First-principles data

compound & symmetry & theory & electrons per atom (filled shells, Cm 6d) & band centre from the Fermi level (filled shells, Cm 6d) [eV] & electrons per atom (filled shells, Cm 5f) & band centre from the Fermi level (filled shells, Cm 5f) [eV] & electrons per atom (filled shells, Ag 4d) & band centre from the Fermi level (filled shells, Ag 4d) [eV] \\
\hline
CmAg₅ & F4̄3m & r2SCAN & 2.4 & -2.64 & 7.1 & -4.18 & 9.8 & -5.04 \\